DFT results

With PBEsol, we obtain for YLuTa2N4O2 (#42) a formation energy of -2.0 eV per atom.

Calculations on GeSbTe3 (#148) with MACE-MPA-0+D3(BJ) (machine-learned potential) yield a formation energy of -0.1 eV per atom.

With LAK, we obtain for the Hf-Ir-Cu compound HfIr2Cu (#123) a formation energy of -0.7 eV per atom.

Calculations on AuCu2S2 (I4/mmm) with vdW-DF yield a formation energy of -0.2 eV per atom.

When SeO2 (P42/mbc) is measured, the formation enthalpy is -230 kJ/mol (298 K). With RPA@r2SCAN, we obtain for SeO2 (#136) (remark: doubtful: it includes the strain energy of another functional's geometry) a formation energy of -0.2 eV per atom.

With r2SCAN, we obtain for manganese phosphide (Mn4P3) (#12) (remark: doubtful) a formation energy of -0.5 eV per atom.

With r2SCAN, we obtain for Ge4Si7C (#156) a formation energy of 0.2 eV per atom.

With PBEsol, we obtain for La3Ag2NiGa2Sn (#46) a formation energy of -0.5 eV per atom.

Calculations on the W-Rh-Al compound W2RhAl3 (#166) with RPA@r2SCAN yield a formation energy of -0.3 eV per atom.

With r2SCAN, we obtain for the Zr-V-Cr compound ZrV5Cr2 (#139) a formation energy of 0.3 eV per atom.

Calculations on manganese iridium germanide (MnIr2Ge) (#225) with AM05 (remark: doubtful: it includes the strain energy of another functional's geometry) yield a formation energy of -0.1 eV per atom.

Calculations on the Co-Pd compound Co5Pd3 (#160) with r2SCAN+rVV10 (remark: doubtful: it includes the strain energy of another functional's geometry) yield a formation energy of 0.1 eV per atom.

With PBEsol, we obtain for ScCrC2 (P4/nmm) a formation energy of -0.3 eV per atom.

Calculations on cesium uranium iodide (Cs2UI6) (#164) with HSE06 (remark: doubtful: it includes the strain energy of another functional's geometry) yield a formation energy of -1.6 eV per atom.

With MACE-MPA-0 (machine-learned potential), we obtain for Hf3ZrO2Te2 (#156) a formation energy of -1.4 eV per atom.

Calculations on AgSc2AsSe2 (I-4m2) with r2SCAN yield a formation energy of -1.1 eV per atom.